DFT results

At the HISS level, an interstitial copper atom in baddeleyite-type HfO2 (net spin 1 μB at charge 0 and 0 μB at charge -1) (remark: one charge is never the lowest (negative U); the host also self-traps holes; such values missed their lab check) shows an emission width at 0 K (hole capture at charge -1) of 0.52 eV.
According to r2SCAN meta-GGA, an interstitial hydrogen atom adjacent to boron incorporated on the silicon sublattice in beta-Si3N4 (net spin 1 μB at charge -1 and 0 μB at charge -2, in a metastable form at charge -1) (remark: it has rearranged away from the named sites; one charge is never the lowest (negative U); the pair isn't bound at some charges; such values missed their lab check) has an emission width at 0 K (electron capture at charge -1) of 0.67 eV.